Computed values

The (0001) surface of Zr2Be2I [P63/mmc] (another cut) was studied in DFT-r2SCAN, where its surface energy per unit area equals 0.8 J/m². Within r2SCAN+rVV10, rhombohedral Hg9Te (mercury telluride) [#160] is found to have a V/N of 28 Å3/atom.